A Cl atom (in Cl2S, which has no bond to the surface; bonded to S; one of 2 alike) of reacted SOCl2 (split into Cl2S (with no bond to the surface) and O (on Si)) on Si(100)-(2×1), with one OH and one H on each dimer, and every OH on the same side of the row (coverage 0.85 per nm²) was studied in r²SCAN ΔSCF on r²SCAN+rVV10 geometries (remark: not checked against measurements; the surface is metastable, as it has a lower form; other products may be lower; less sure, as electrons probably drifted into a level that the hole pulls down), where its core-level Cl 2p3/2 binding-energy shift (relative to Cl bonded to S in gaseous SOCl2) equals -1.68 eV and its final-state (screening) part of the Cl 2p3/2 shift (relative to Cl bonded to S in gaseous SOCl2) equals -1.41 eV. A Cl atom (bonded to 2 Zr of the surface) of reacted GeCl4 (split into Cl3Ge (on O and Zr) and Cl (on Zr)) on bare m-ZrO$_{2}$(-111) surface (coverage 0.75 per nm²) was studied in HSE06 ΔSCF on r²SCAN+rVV10 geometries (remark: not checked against measurements; other products may be lower), where its core-level Cl 2p3/2 binding-energy shift (relative to Cl bonded to Ge in gaseous GeCl4) equals -3.22 eV. Within HSE06 ΔSCF on r²SCAN+rVV10 geometries, a Cl atom (bonded to Si, and to Ti of the surface; one of 2 alike) of intact adsorbed SiH2Cl2 on clean anatase TiO$_{2}$(101) (coverage 0.86 per nm²) (remark: not checked against measurements; at best metastable, as a reacted form is lower) is found to have a core-level Cl 2p3/2 binding-energy shift (relative to Cl bonded to Si in gaseous SiH2Cl2) of -0.38 eV. Within r²SCAN ΔSCF on r²SCAN+rVV10 geometries, a Cl atom (bonded to Si; accepting an H bond from O; one of 2 alike) of intact adsorbed SiCl4 on AlN(0001), with OH on three in four of the top Al atoms and H2O on the rest (coverage 1.00 per nm²) (remark: not checked against measurements; the slab has an unscreened polarization field; the surface is metastable, as it has a lower form; partly dissociated, with a bond stretched by over 18%; a bond of the surface opens) is found to have a core-level Cl 2p3/2 binding-energy shift (relative to Cl bonded to Si in gaseous SiCl4) of -2.51 eV, an initial-state part of the Cl 2p3/2 shift (relative to Cl bonded to Si in gaseous SiCl4) of -1.32 eV and a final-state (screening) part of the Cl 2p3/2 shift (relative to Cl bonded to Si in gaseous SiCl4) of -1.19 eV. A Cl atom (bonded to W) of intact adsorbed WOCl4 on bare Mo(110) (coverage 0.89 per nm²) was studied in r²SCAN ΔSCF on r²SCAN+rVV10 geometries (remark: not checked against measurements; partly dissociated, with a bond stretched by over 18%; at best metastable, as a reacted form is lower; a charge-transfer final state, so the main line may lie higher), where its core-level Cl 2p3/2 binding-energy shift (relative to Cl bonded to W in gaseous WOCl4, after adding the adsorbate-free surface's work function) equals -3.65 eV and its final-state (screening) part of the Cl 2p3/2 shift (relative to Cl bonded to W in gaseous WOCl4, after adding the adsorbate-free surface's work function) equals -1.95 eV. Within RPBE ΔSCF on r²SCAN+rVV10 geometries, a Cl atom (bonded to Mo, and to 2 Cu of the surface) of intact adsorbed MoO2Cl2 on clean Cu(100) surface (coverage 0.99 per nm²) (remark: not checked against measurements; at best metastable, as a reacted form is lower) is found to have a core-level Cl 2p3/2 binding-energy shift (relative to Cl bonded to Mo in gaseous MoO2Cl2, after adding the adsorbate-free surface's work function) of -3.60 eV. Within r²SCAN ΔSCF on r²SCAN+rVV10 geometries, a Cl atom (bonded to Ta, and to Hf of the surface; Cl-Ta 2.53 Å, Cl-surface Hf 2.89 Å) of intact adsorbed TaCl5 on hydroxylated (-111) surface of monoclinic HfO$_{2}$ with 2.3 terminal and 2.3 bridging OH groups per nm² (coverage 0.76 per nm²) (remark: not checked against measurements; a bond of the surface opens) is found to have a core-level Cl 2p3/2 binding-energy shift (relative to Cl bonded to Ta in gaseous TaCl5, a mean over 5 such atoms) of -2.17 eV, an initial-state part of the Cl 2p3/2 shift (relative to Cl bonded to Ta in gaseous TaCl5, a mean over 5 such atoms) of -1.07 eV and a final-state (screening) part of the Cl 2p3/2 shift (relative to Cl bonded to Ta in gaseous TaCl5, a mean over 5 such atoms) of -1.10 eV.